Simulation summary

compound  system  theory  remark  result
amorphous Al<sub>2</sub>O<sub>3</sub> film surface with an areal OH density of 7.2/nm²  reaction [C3H4F3S]* + MoCl5 → Cl* + [C3H4F3S]MoCl4 at a full inhibitor layer of CF3C2H4SH (bound by CF3C2H4SH + OH* → C3H4SF3* + H2O; 2.7 per nm²), slab cell with a surface area of 1.11 nm²  optB88-vdW//r²SCAN+rVV10  not checked against measurements; one patch of a glass that a learned potential made; the slab has a lower form  overall energy change of reaction from isolated reactants to isolated products -0.41 eV
Si0.5Ge0.5(100), with OH on each dimer's Si and H on its Ge, on alternate sides of the row, after replacing 0.8 OH per nm² by Cl  removal of one surface atom as GeCl(g), A = 1.23 nm² per surface cell  RPBE//r²SCAN+rVV10  not checked against measurements; an upper bound; one random arrangement of the alloy  removal energy of the most easily removed site found, with surface species providing any ligands 4.15 eV
α-quartz SiO<sub>2</sub>  carbon–carbon complex (CO–CSi), charge +2, C1 symmetry, atom: one of the defect's two C, with 2 O and 1 C as neighbours  r²SCAN  -  maximum eigenvalue of the atom's 3×3 on-site Hessian block (all other atoms frozen) 80.7 eV/Å²; middle eigenvalue of the on-site force-constant matrix with all other atoms held fixed 59.9 eV/Å²; on-site force constant along the softest direction (all other atoms fixed) 21.3 eV/Å²
the reaction Ru(EtCp)(dmpd)* → Ru(dmpd)* + (EtCp)* on Ru(0001)  dmpd: 2,4-dimethylpentadienyl  r²SCAN+rVV10//rev-vdW-DF2  the same calculation in rev-vdW-DF2 missed its lab check; a lower path, on which other bonds change too, may exist; DFT didn't follow the whole path; the saddle is mainly another motion than the bond's breaking  E<sub>a</sub>,app (from the gas-phase reactant) -0.94 eV